First-principles data

Task: estimate the PBEsol ΔSCF on r²SCAN+rVV10 geometries result for a surface Al atom (bonded to 4 O, and to Cl of the adsorbate; 1.0 Å below the adsorbate-free surface's top heavy atom) beside intact adsorbed ZrCl4 on pristine am-Al2O3 surface (surface concentration Γ = 0.90 nm⁻²) (remark: its lab check passed, but had no case like this; one small patch, and a learned potential made the glass; its calibration, in a metal, may not carry over; at best metastable, as a reacted form is lower).
Answer: core-level Al 2p3/2 binding energy (from the vacuum level of the adsorbate-free surface, calibrated to one measured line) 80.25 eV

Q: What does HSE06 ΔSCF on r²SCAN+rVV10 geometries give for a surface Al atom (bonded to 3 N and F; 1.8 Å below the adsorbate-free surface's top heavy atom) beside intact adsorbed H2O on AlN(0001) slab with three F adatoms per four first-layer Al atoms (surface concentration Γ = 1.00 nm⁻²) (remark: its lab check passed, but had no case like this; the slab has an unscreened polarization field; the slab's own field lowers the top's lines by roughly 0.55 eV against the substrate's; its calibration, in a metal, may not carry over; a bond of the surface opens)?
A: The core-level Al 2p3/2 binding energy (from the vacuum level of the adsorbate-free surface, calibrated to one measured line) is 81.09 eV.